First-principles data

## bare cubic TaN(100), distorted, surface Ta atom (bonded to 5 N and H, and to C of the adsorbate; 0.7 Å below the adsorbate-free surface's top heavy atom; one of 2 alike) beside intact adsorbed AlMe3, coverage 0.65 per nm²
PBEsol ΔSCF on r2SCAN+rVV10 geometries results
remark: its lab check passed, but had no case like this; the thin slab distorts; the surface is metastable, as it has a lower form; the slab is probably too thin, so it may be 0.4 eV off; its calibration, in a metal, may not carry over
core-level Ta 4f7/2 binding energy (from the Fermi level, calibrated to one measured line): 23.77 eV